Calculated properties

compound	symmetry	method	volume [Å³/atom]
SbTe	P-3m1	r2SCAN+rVV10	32.4
Mg₁₁NiO₁₂	P4/mmm	r2SCAN+U	9.3
Cr₄O₅S	P321	r2SCAN+U	10.7
LiSm₃SnS₇	P6₃	HSE	21.9